hybrid DFT (HSE06) run on 2H-MoSe2, Au-for-Mo substitution (Au(Mo)) finished: distance from the Au atom to its nearest neighbour, Se (charge +1) = 2.46 Å, displacement of the Au atom from the lattice site (charge +1) = 0.57 Å, distance from the Au atom to its nearest neighbour, Se (charge 0) = 2.46 Å, displacement of the Au atom from the lattice site (charge 0) = 0.60 Å, distance from the Au atom to its nearest neighbour, Se (charge -1) = 2.45 Å, displacement of the Au atom from the lattice site (charge -1) = 0.58 Å
B3LYP-D4/C-PCM run on the aqueous cleavage of the Si-N bond of SiF3-NHSiH3 (a cluster model of silicon nitride) by acid hydrolysis with H3O⁺, 6 further explicit waters, etchant at 1 mol/L, associative path (remark: this method missed its lab check; ωB97M-V's Si-N barriers are far below those from measured etch rates) finished: Gibbs energy rise at 25 °C (between the two points that set ωB97M-V's barrier) = 34.5 kJ/mol